Simulation summary

Calculations on a Si dangling bond (backed by three Si, a model of the Pb1 centre) with added O (charge +1; 0.8 Å into the Si from the interface; nearest its centre are O at 0.8 Å, Si at 0.8 Å and Si at 2.3 Å) in a stack of Si(001) with an overlayer of SiO₂ with PBEsol on HSE06 geometries (remark: atoms' shifts narrowly missed their lab check; one small model of the interface; the defect has rebonded away from its first site) yield a mean initial-state Si 2p core-electron binding energy shift (ΔCEBE) induced by the defect on 2 atoms lying 3.9 Å from its centre of 0.17 eV, an initial-state contribution to the defect-induced O 1s binding-energy shift of an atom 4.2 Å from the defect's center of 0.32 eV, an initial-state ΔBE(Si 2p) due to the defect (single atom, lower ΔBE of 2 site types 4.3 Å from defect center) of 0.37 eV, a defect-induced Si 2p XPS binding energy shift in the initial-state approximation for the one atom of the higher-valued of 2 types located 4.3 Å from the center of the defect of 0.45 eV and an initial-state contribution to the defect-induced O 1s binding-energy shift of an atom 4.4 Å from the defect's center of 0.27 eV.

With PBEsol on HSE06 geometries, we obtain for an O vacancy (charge 0; 4.2 Å into the amorphous Si4O5N2 from the interface; nearest its centre are Si at 1.3 Å, Si at 1.4 Å and O at 2.3 Å) in a stack of Si(001) with an overlayer of Si₄O₅N₂ (remark: atoms' shifts narrowly missed their lab check; one small model of the interface) an initial-state contribution to the defect-induced Si 2p binding-energy shift of an atom 1.3 Å from the defect's center of 0.02 eV, an initial-state contribution to the defect-induced Si 2p binding-energy shift of an atom 1.4 Å from the defect's center of 0.07 eV, an initial-state contribution to the defect-induced O 1s binding-energy shift of an atom 2.3 Å from the defect's center of 0.07 eV, an initial-state contribution to the defect-induced O 1s binding-energy shift of an atom 2.4 Å from the defect's center of 0.12 eV, an initial-state contribution to the defect-induced O 1s binding-energy shift of an atom 2.5 Å from the defect's center of 0.02 eV and an initial-state contribution to the defect-induced O 1s binding-energy shift of an atom 2.6 Å from the defect's center of 0.02 eV.